Calculated properties

According to SevenNet-0 (machine-learned potential), ThNi2 [Fd-3m] (remark: without LO-TO splitting) has a highest phonon wavenumber at q = 0 (without LO–TO splitting) of 203 cm⁻¹.